Simulation summary

r2SCAN+SOC predicts that electrons in HfSnO4 (space group Cmmm) has a Seebeck coefficient S at room temperature and doping concentration 1e+18 cm⁻³ of -364 μV/K, a Seebeck coefficient S at room temperature and doping concentration 1e+19 cm⁻³ of -178 μV/K and a Seebeck coefficient S at room temperature and doping concentration 1e+20 cm⁻³ of -52 μV/K. r2SCAN predicts that CaGa2Sb2O7 (space group R32) (remark: signs depend on the cell's orientation) has a SHG tensor component d11 of -3.26 pm/V. r2SCAN+SOC gives W3MoSe8 (space group P-6m2) (remark: The undoped crystal's own electrons and holes change the coefficient by 10 μV/K or more up to 10¹⁸ per cm³ at 900 K, and the second set's often at heavier doping and lower temperature too. Those values hang on the gap, and on giving electrons and holes the same relaxation time. r2SCAN usually makes a gap too narrow. HSE06 gives these bands a gap of 1.31 eV) an undoped Seebeck coefficient at 600 K of -90 μV/K and an undoped Seebeck coefficient at 900 K of -8 μV/K. HSE06+SOC predicts that BaSr3Sb2O (space group I4mm) has an intrinsic σ/τ at 600 K of 6.4e-05 ×10¹⁸ per Ω m s and an intrinsic σ/τ at 900 K of 0.0043 ×10¹⁸ per Ω m s.